Computed values

HfZr2VN4 (space group P-6m2)
functional: DFT-PBEsol
bulk modulus B: 275 GPa

TlSiP (space group R3m)
functional: DFT-PBEsol
bulk modulus B: 64 GPa

tetragonal AgZr$_6$Al (space group No. 123)
functional: EAM (force field)
bulk modulus B: 92 GPa

Cs2Au6Se3S (space group Cm)
functional: DFT (r2SCAN)
bulk modulus B: 12 GPa